Computed values

* wurtzite AlN (space group P6_3mc), complex of N-site O and Al-site Ca: HSE06 donor level (0/+1) above E_v 0.52 eV, donor level (0/+1) below E_c 5.08 eV